At the N12 level, a thin (001)-oriented layer of Au6Cu5In (roughly 13 Å in thickness, a {110} face of the cubic parent, outermost gold substituted with platinum) shows a WF of 4.73 eV.
At the PET-OMat-S (machine-learned potential) level, Sr4Pd8BiSb3 in Fmm2 shows a modulus of rigidity (Hill average) of 17.14 GPa, an E_VRH of 45.61 GPa, a maximum zone-centre vibrational frequency of the computational cell of 183.7 1/cm, a ΔE_mix vs. Pmmn SrPd2Bi and Pmmn SrPd2Sb of 0.372 meV/atom, a Voigt-Reuss-Hill Poisson ratio ν_VRH of 0.331 and a longitudinal wave speed cL in a polycrystal of 2.993 km s⁻¹.